Calculated properties

GFN1-xTB (tight binding) gives Al3PAs2 (space group P3m1) (biaxially strained by +0.5% in the (0001) plane) an energy relative to the unstrained cell of 0.472 meV/atom and a mean in-plane stress, positive in tension of 0.687 GPa. optB88-vdW gives ZrPtS2Se2 (space group P2/m) a formation energy of -0.97 eV/atom.